Calculations on SrPd2Bi2 in P21/m with r2SCAN, with a core hole yield a mean Pd 3d5/2 core-level binding energy from core-hole calculations of 336.18 eV and a span of 3d5/2 XPS binding energies over all palladium sites of 0.18 eV.